DFT results

| crystal | space group | case | method | remark | result | measured |
|---|---|---|---|---|---|---|
| SiBAsO$_6$ | #1 | - | r²SCAN+rVV10 | - | density ρ 3.60 g/cm³; decomposition energy ΔE$_d$ (compound minus competing phases) 44 meV atom⁻¹; E$_{coh}$ 5.65 eV per atom | - |
| LiMgOF | #187 | - | r2SCAN | - | shear modulus μ 49 GPa; Young's modulus E 127 GPa | - |
| CsTa2WTeSe3S2 | P1 | - | r2SCAN | - | volume per atom 28 Å³/atom | - |
| CsNaSiAs$_2$ | #70 | - | HSE06 | - | computed bandgap energy 1.9 eV | - |
| La$_{12}$Sc$_8$Al$_{11}$BO$_{48}$ | #82 | - | r²SCAN+U ΔSCF, scaled to measurement | - | estimated energy of the first Ce³⁺ 4f–5d absorption band 2.19 eV | - |
| TiTa6V12WS38 | P1 | - | r2SCAN | - | formation energy from the elements -1.1 eV per atom | - |
| MgNb2Se4 | Pbcn | (201) surface | r2SCAN | - | specific surface energy 0.8 J/m² | - |
| GdBO$_3$ | #15 | H$_{\mathrm{i}}$ defect | r2SCAN | - | binding energy of a single interstitial H atom -2.32 eV; ΔV on adding one H atom 1.1 Å3; change in total magnetic moment of the cell on adding one H atom 1 μ_B | - |
| K$_2$PbSnBr$_2$Cl$_4$ | #1 | (010) surface plane | r²SCAN+rVV10 | perhaps lowered by a distortion | specific surface energy 0.2 J/m² | - |
| silver copper oxide (AgCu$_6$O$_8$) | #31 | - | r2SCAN | - | bulk modulus 99 GPa | - |
| spinel MgIn$_2$Se$_4$ | - | - | DD-r²SCANH with spin-orbit coupling | - | computed bandgap energy 2.2 eV | - |
| tungsten nitride (W$_{31}$N$_{48}$) | #38 | - | r2SCAN | - | density ρ 12.26 g/cm³; decomposition energy ΔE$_d$ (compound minus competing phases) 57 meV atom⁻¹; E$_{coh}$ 6.53 eV per atom; DOS at the Fermi level 0.12 per eV per atom | - |
| berlinite (AlPO$_4$) | #152 | - | r²SCAN+rVV10 | - | density ρ 2.70 g/cm³; decomposition energy ΔE$_d$ (compound minus competing phases) -67 meV atom⁻¹; E$_{coh}$ 5.99 eV per atom | density = 2.59 g/cm³ (hexagonal, 298 K) |
| tantalum tungsten sulfide (Ta$_2$WS$_6$) | #193 | - | r2SCAN | - | bulk modulus 43 GPa | - |
| Tl9GaTi3O12 | Pm | (101) surface | r2SCAN | - | specific surface energy 0.1 J/m² | - |
| ilmenite-type TlSbO$_3$ | - | - | r²SCAN+rVV10 | - | density ρ 7.21 g/cm³; E$_{coh}$ 4.17 eV per atom | - |